LDA gives a bilayer of BiTeBr (Te-Bi-Br from the bottom) on BiTeBr (Br-Bi-Te from the bottom) sliding from AcB CaB to AcB AbC stacking (sites lettered from the bottom, anions in capitals) (remark: not checked against measurements) an energy of a shear domain wall (Frenkel-Kontorova model) of 0.629 eV/nm, an energy of a tensile domain wall (Frenkel-Kontorova model) of 1.041 eV/nm and a width of a tensile domain wall (Frenkel-Kontorova model) of 3.69 nm.
r2SCAN+rVV10 gives a stack of two antiparallel MgBr2 monolayers slipping from the AbC AcB to the AbC BaC stacking sequence (sites lettered from the bottom, anions in capitals) (remark: not checked against measurements) an energy of a shear domain wall (Frenkel-Kontorova model) of 0.419 eV/nm, an energy of a tensile domain wall (Frenkel-Kontorova model) of 0.687 eV/nm and a width of a tensile domain wall (Frenkel-Kontorova model) of 5.99 nm.
rev-vdW-DF2 predicts that a bilayer of MoSSe (S-Mo-Se from the bottom) on MoSSe (Se-Mo-S from the bottom) sliding from AbA BcB to AbA CaC stacking (under a vertical pressure of 1 GPa, sites lettered from the bottom, anions in capitals) (remark: not checked against measurements; sensitive to the choice of valence shells) has an energy of a shear domain wall (Frenkel-Kontorova model) of 1.125 eV/nm, an energy of a tensile domain wall (Frenkel-Kontorova model) of 1.806 eV/nm and a width of a tensile domain wall (Frenkel-Kontorova model) of 5.06 nm.
r2SCAN+rVV10 predicts that a bilayer of GaSe-type In2SeTe (Se-In-In-Te from the bottom) on GaSe-type In2SeTe (Te-In-In-Se from the bottom) sliding from AbbA BccB to AbbA CaaC stacking (sites lettered from the bottom, anions in capitals) (remark: not checked against measurements) has an energy of a shear domain wall (Frenkel-Kontorova model) of 0.727 eV/nm, an energy of a tensile domain wall (Frenkel-Kontorova model) of 1.209 eV/nm and a width of a tensile domain wall (Frenkel-Kontorova model) of 5.39 nm.